DFT results

compound & space group & case & method & remark & ΔE relative to the FM-initialized calculation [meV per Fe atom] \\
\hline
rhombohedral NaFeO2 (sodium ferrite) & R-3m, no. 166 & no spin & LDA & - & 157.9 \\
rhombohedral BiFeO3 (bismuth iron oxide) & R3c, no. 161 & no spin & PBE & doubtful: it includes the strain energy of another functional's geometry & 425.5 \\